At the DD-RSH-CAM level, the Ta<sub>La</sub> defect in double perovskite GeLa<sub>2</sub>MgO<sub>6</sub> (1 in 6) shows a calculated maximum gap around the Fermi energy of 4.217 eV and a calculated HOMO-LUMO energy gap ΔE<sub>HL</sub> of 4.217 eV. At the HISS level, B2 VRu in Pm-3m (remark: doubtful: the cells may be in different spin or electronic states, so their differences needn't come from the stated change) shows a N(E) within ~0.4 eV of E<sub>F</sub> of 1.047 states/eV per atom. According to r2SCAN, Li substituting for Zn (site 3 of 3) in SrZn3 in C2/m (1 in 27) has a N(E) within ~0.4 eV of E<sub>F</sub> of 0.458 states/eV per atom. According to HSE12, the V<sub>O</sub><sup>0</sup> defect in BrFeO in No. 13 (24-atom cell) has a calculated HOMO-LUMO energy gap ΔE<sub>HL</sub> of 1.780 eV, a cell spin magnetic moment of 0.000 Bohr magnetons and a largest on-site spin moment of 4.110 Bohr magnetons. According to M11-L, a neutral Be vacancy (site 2 of 2) in Be2Ru in P63/mmc (36-atom cell) has a N(E) within ~0.4 eV of E<sub>F</sub> of 0.654 states/eV per atom. At the PET-MAD-S 1.6 (machine-learned potential) level, Cu<sub>5</sub>Pd<sub>2</sub>Rh in No. 139 shows a volume per atom of 12.7 A^3/atom. At the r²SCAN+SOC level, Au<sub>4</sub>In<sub>3</sub>Sb in No. 25 shows a N(E) within ~0.4 eV of E<sub>F</sub> of 0.337 states/eV per atom. According to HSE06, the V<sub>Pb</sub><sup>0</sup> defect (site 1 of 2) in AlNaO<sub>6</sub>Pb<sub>2</sub> in No. 146 (40-atom cell) has a calculated maximum gap around the Fermi energy of 1.145 eV, a calculated HOMO-LUMO energy gap ΔE<sub>HL</sub> of 0.000 eV, a cell spin magnetic moment of 4 Bohr magnetons and a largest on-site spin moment of 0.659 Bohr magnetons. According to DD-PBE0, the Pd<sub>Al</sub> defect in YAP (AlO<sub>3</sub>Y) (25% Pd) has a calculated HOMO-LUMO energy gap ΔE<sub>HL</sub> of 3.479 eV, a cell spin magnetic moment of 1 Bohr magnetons and a largest on-site spin moment of 0.616 Bohr magnetons. At the PBEsol level, the Ga<sub>2</sub>IrLa<sub>5</sub>(100) surface in No. 55 (11.9 Å film) shows a N(E) within ~0.2 eV of E<sub>F</sub> of 1.110 states/eV per atom. At the r²SCAN-L level, As substituting for Te (site 3 of 4) in Cd3SeTe2 in Cm (1 in 12) (remark: doubtful: it includes the strain energy of another functional's geometry) shows an energy of substitution of 1.58 eV. At the HSE06 level, the (11-20) surface of Nb2GaC in R-3m (9.4 Å film) shows a N(E) within ~0.2 eV of E<sub>F</sub> of 0.422 states/eV per atom. According to HISS, the CrNb<sub>4</sub>Si<sub>3</sub>(101) surface in No. 140 (10.9 Å film) (remark: doubtful: it includes the strain energy of another functional's geometry) has an E<sub>surf</sub> of 2.66 J/m^2. At the r2SCAN level, the Cl<sub>Se</sub> defect (next to 3 Mg and 1 Zn) in MgS<sub>4</sub>Se<sub>2</sub>Zn<sub>5</sub> in No. 156 (1 in 6) shows a length of lattice vector a of 3.909 Å, a lattice parameter c of 19.39 Å, an average distance from the dopant site to its 4 nearest neighbors of 2.665 Å and a relative variation of the volume per atom of 1.493 %. According to SevenNet-0+D3(BJ) (machine-learned potential), the N<sub>O</sub> defect in Cs<sub>4</sub>O<sub>4</sub>Rh in No. 87 (1 in 16) (remark: not the ground state) has an energy of substitution of 3.78 eV. At the r2SCAN level, the (010) surface of ZrWMoN2 in Cc (5.2 Å film) shows an E<sub>vac</sub> − E<sub>F</sub> of 3.35 eV. At the HSE06 level, the Rh<sub>3</sub>Si(101) surface in No. 140 (4.3 Å film) shows a N(E) within ~0.2 eV of E<sub>F</sub> of 0.716 states/eV per atom. At the PBEsol level, a neutral Fe vacancy (site 2 of 6) in MnFe14Co in Cmmm (32-atom cell) shows a N(E) within ~0.4 eV of E<sub>F</sub> of 1.060 states/eV per atom, a spin polarization near E<sub>F</sub> of 27.65 %, a cell spin magnetic moment of 64.08 Bohr magnetons and a largest on-site spin moment of 2.330 Bohr magnetons. According to PBEsol+SOC, F<sub>6</sub>FeLiRa in No. 149 has a largest on-site spin moment of 4.140 Bohr magnetons and a magnitude of the largest atomic orbital magnetic moment of 0.013 Bohr magnetons. According to r²SCAN+rVV10, Ni substituting for V in scheelite-type ScVO4 in I41/a (1 in 4) (remark: doubtful: this method may have relaxed the cell to another structure than the given one) has a largest on-site spin moment of 1.337 Bohr magnetons. According to r2SCAN, the Ta<sub>Nb</sub> defect (site 1 of 3) in C<sub>2</sub>N<sub>4</sub>Nb<sub>5</sub>W in No. 44 (1 in 10) has an energy of substitution of -0.02 eV. At the r2SCAN level, N substituting for O (site 1 of 2) in AcCd2BiO6 in R3 (1 in 18) shows a length of lattice vector a of 5.859 Å, a lattice parameter c of 15.45 Å, an average distance from the dopant site to its 4 nearest neighbors of 2.412 Å and a relative variation of the volume per atom of 0.452 %. According to r2SCAN, CeGa<sub>2</sub>LuO<sub>6</sub> in No. 155 has a threshold energy for strong absorption (10 per micrometer) of 5.147 eV, a R at 589 nm of 13.16 %, a refractive index at 589 nm of 2.139, an optical constant k at λ = 589 nm of 0.006, a refractive index at 193 nm of 2.645 and an optical constant k at λ = 193 nm of 0.445. According to r2SCAN, the In<sub>i</sub><sup>0</sup> defect in InSe<sub>3</sub>Y in No. 148 (30-atom cell, from the pure elements) has a defect formation enthalpy ΔH<sub>f</sub> of 1.34 eV.